Computed values

- ordered MgSe₀.₅S₀.₅ in P3m1: r²SCAN V/N 24.4 Å^3/atom
- Na₆MnSe₄ in P6₃mc: r²SCAN+rVV10 298 K rms displacement ⟨u_c²⟩^(1/2) of sodium atoms 0.170 Å, r.m.s. amplitude of thermal vibration of Na transverse to the c-axis at T = 298 K 0.160 Å, 298 K rms displacement ⟨u_c²⟩^(1/2) of manganese atoms 0.126 Å, r.m.s. amplitude of thermal vibration of Mn transverse to the c-axis at T = 298 K 0.117 Å, 298 K rms displacement ⟨u_c²⟩^(1/2) of selenium atoms 0.137 Å, r.m.s. amplitude of thermal vibration of Se transverse to the c-axis at T = 298 K 0.129 Å